First-principles data

Within optB88-vdW, a sheet of Ti2PS2 (space group R-3m) (1 layer) is found to have a DOS within ~0.2 eV of E$_{F}$ of 0.491 states/eV per atom.
Substitutional calcium on the strontium site (CaSr) (site 2 of 2) in rhombohedral BaSr$_{2}$Cu (space group No. 160) (1 in 14) was studied in DFT-LDA, where its DOS within ~0.4 eV of E$_{F}$ equals 1.067 states/eV per atom.
The (0 0 1) surface of orthorhombic La$_{2}$In (space group No. 62) (19.5 Å film) was studied in BLYP, where its work function φ equals 2.31 eV.
Within GGA-PBEsol, the (1 1 0) surface of tetragonal CoNiCu (space group No. 99) (5.2 Å film) is found to have a DOS within ~0.2 eV of E$_{F}$ of 1.389 states/eV per atom, a spin polarization near E$_{F}$ of -78.49 % and a maximum atom-resolved spin moment of 1.904 μ_B.
The (1 1 0) surface of tetragonal Ta$_{2}$NbRu$_{2}$Cu (space group No. 99) (8.5 Å film) was studied in HSE (remark: doubtful: it includes the strain energy of another functional's geometry), where its specific surface energy equals 2.28 J/m^2.
The (1 0 1) surface of tetragonal Mg$_{2}$Y$_{3}$Sc (space group No. 123) (13.9 Å film) was studied in r²SCAN, where its DOS within ~0.2 eV of E$_{F}$ equals 1.431 states/eV per atom.
Within r²SCAN, a thin (111)-oriented layer of Ti$_{6}$Al$_{2}$C (about 14 Å thick (on the ordered crystal's own axes)) is found to have a DOS within ~0.2 eV of E$_{F}$ of 0.829 states/eV per atom, a spin polarization near E$_{F}$ of -34.37 % and a maximum atom-resolved spin moment of 0.665 μ_B.
The (1 0 1) surface of tetragonal Ti$_{3}$Pd$_{4}$ (space group No. 139) (9.6 Å film) was studied in r²SCAN, where its specific surface energy equals 2.01 J/m^2.